Simulation summary

Co7Cu (Fm-3m) by DFT (LDA) => enthalpy of formation 0.08 eV atom⁻¹
CaCu2O3 (Pmmn), +3% uniaxial strain along [100], other dimensions held by DFT (LDA) => DOS near E$_{F}$ (about ±0.4 eV) 0.300 states/eV per atom